Sr3Si2B6O16 in P-1, at 600 K by r2SCAN meta-GGA -> median free path (heat carriers) 12 nm, median speed (heat carriers) 3.3 km/s, median lifetime (heat carriers) 3.6 ps
MnSiO3 in P21/c, at 300 K by r²SCAN+U -> median free path (heat carriers) 20 nm, median speed (heat carriers) 3.2 km/s, median lifetime (heat carriers) 5.6 ps
ordered Ge₀.₇₅Si₀.₂₅O₂ in P3₂21, at 600 kelvin by r2SCAN meta-GGA -> median free path (heat carriers) 28 nm, median speed (heat carriers) 3.0 km/s, median lifetime (heat carriers) 8.4 ps
Pr₂O₂Se in P-3m1, at 600 kelvin by r2SCAN meta-GGA -> median free path (heat carriers) 22 nm, median speed (heat carriers) 2.5 km/s, median lifetime (heat carriers) 9.0 ps
YBi(PO₄)₂ in I-4m2, at 600 kelvin by r2SCAN meta-GGA -> median free path (heat carriers) 15 nm, median speed (heat carriers) 3.0 km/s, median lifetime (heat carriers) 4.7 ps
PbTi2O5 in Pmmn, at 300 K by r2SCAN meta-GGA -> median free path (heat carriers) 3.0 nm, median speed (heat carriers) 2.3 km/s, median lifetime (heat carriers) 1.3 ps
RhTaO₄ in I4₁md, at 300 kelvin by r2SCAN meta-GGA -> median free path (heat carriers) 89 nm, median speed (heat carriers) 2.9 km/s, median lifetime (heat carriers) 24 ps
Sc₄In₂O₉ in P-3c1, at 300 kelvin by r2SCAN meta-GGA -> median free path (heat carriers) 94 nm, median speed (heat carriers) 3.7 km/s, median lifetime (heat carriers) 21 ps
Hf₂ZrNi₄Bi₂Sb₂ in I-42m, at 600 kelvin by r2SCAN meta-GGA -> median free path (heat carriers) 46 nm, median speed (heat carriers) 2.3 km/s, median lifetime (heat carriers) 18 ps
Sr₃W₂O₉ in C2/c, at 300 kelvin by r2SCAN meta-GGA -> median free path (heat carriers) 2.2 nm, median speed (heat carriers) 2.1 km/s, median lifetime (heat carriers) 1.6 ps
Mn3Si2Te6 in P-31c, at 300 K by r²SCAN+rVV10 -> median free path (heat carriers) 24 nm, median speed (heat carriers) 1.8 km/s, median lifetime (heat carriers) 11 ps
ZnCoAl₄O₈ in F-43m, at 300 kelvin by r²SCAN+U -> median free path (heat carriers) 110 nm, median speed (heat carriers) 4.4 km/s, median lifetime (heat carriers) 20 ps
Gd₄Zr₃O₁₂ in P-1, at 600 kelvin by r2SCAN meta-GGA -> median free path (heat carriers) 29 nm, median speed (heat carriers) 3.0 km/s, median lifetime (heat carriers) 7.1 ps
Al₂CO in I-42d, at 300 kelvin by r2SCAN meta-GGA -> median free path (heat carriers) 38 nm, median speed (heat carriers) 5.5 km/s, median lifetime (heat carriers) 6.4 ps
BaTiOF₄ in Pbcm, at 300 kelvin by r2SCAN meta-GGA -> median free path (heat carriers) 4.2 nm, median speed (heat carriers) 2.3 km/s, median lifetime (heat carriers) 2.2 ps
RhIn₃ in P4₂/mnm, at 300 kelvin by r2SCAN meta-GGA -> median free path (heat carriers) 3.0 nm, median speed (heat carriers) 1.4 km/s, median lifetime (heat carriers) 3.3 ps